NiTaHfSi3 (Amm2, orthorhombic) / SCAN (remark: doubtful: it includes the strain energy of another functional's geometry) / ΔH_f: -0.41 eV atom⁻¹
1T-manganese diselenide (P-3m1, trigonal), ε_biax = +2.25% in the (0001) plane / rVV10 / average DOS within approximately ±0.2 eV of the Fermi level: 0.488 states/eV per atom / mean carrier speed at the Fermi energy: 2.951 10⁵ m/s / near-E_F spin polarization: -6.09 % / maximum local spin moment: 3.134 μB / elastic strain energy: 4.829 meV atom⁻¹ / mean in-plane stress σ_∥ (positive = tensile): 1.744 GPa; vs measured: unstrained MnSe2 (pyrite, Pa-3): ordered moment = 5 μB (for Mn)
In2S3 (indium sulfide) (Imm2, orthorhombic), -1% strain applied along the [100] axis / SevenNet-l3i5 (machine-learned potential) / elastic strain energy: 0.467 meV atom⁻¹ / σ (uniaxial, tension positive): -0.540 GPa
Cd5SSeTe3 (R3m, rhombohedral), +1.6% strain applied along the [0001] axis / r2SCAN / calculated E_g (direct): 0.519 eV
Mn2LaGe2N (Cmmm, orthorhombic), ε_biax = +1% in the (001) plane / PBEsol / average DOS within approximately ±0.4 eV of the Fermi level: 0.668 states/eV per atom / highest phonon frequency at q = 0 for the cell used in the calculation: 515.4 cm-1 / maximum local spin moment: 2.143 μB / elastic strain energy: 2.451 meV atom⁻¹ / mean in-plane stress σ_∥ (positive = tensile): 2.640 GPa
Ga2Al2N3As (Cmm2) / HSE06 (remark: without LO-TO splitting) / highest Γ-point phonon frequency: 589 cm-1
Hf2Si (dihafnium silicide) (I4/mcm, tetragonal) / r2SCAN (remark: doubtful) / average DOS within approximately ±0.4 eV of the Fermi level: 0.361 states/eV per atom
γ-CuTi-type AgTi / GAM (remark: doubtful) / mean carrier speed at the Fermi energy: 3.470 10⁵ m/s
In2Rh4NbTa3 (Amm2, orthorhombic), ε_biax = -0.8% in the (010) plane / PBEsol (remark: without LO-TO splitting) / highest Γ-point phonon frequency: 244 cm-1
BeZn4Se5 (I-4) / LDA / calculated E_g (direct): 1.525 eV
WNbSSe3 (P3m1, trigonal) / r2SCAN / average DOS within approximately ±0.2 eV of the Fermi level: 0.440 states/eV per atom
Ta2V2GeSi (P4mm) / PET-MAD-S 1.6 (machine-learned potential) / ΔH_f: -0.54 eV atom⁻¹